{"compound": "cubic HfFeSb (hafnium iron antimonide)", "space_group": "F4̄3m, #216", "method": "r2SCAN", "density [g/cm³]": 10.30, "energy above competing phases [meV/atom]": 82, "cohesive energy [eV/atom]": 4.86, "states at Fermi level [per eV per atom]": 0.39}
{"compound": "trigonal ZnThN₂ (zinc thorium nitride)", "space_group": "P3m1, #156", "method": "r2SCAN", "formation energy [eV/atom]": -1.02}
{"compound": "Si: the Si(001) surface with 1 Br, 1 Cl, 1 Si and 1 H added, structure 8ba0b3", "method": "PBEsol", "energy from the start [eV]": 0.30}
{"compound": "cubic CuPt₂S₄ (copper platinum sulfide)", "space_group": "Fd3̄m, #227", "system": "(111) slab, another cut", "method": "r2SCAN", "surface energy [J/m2]": 0.57}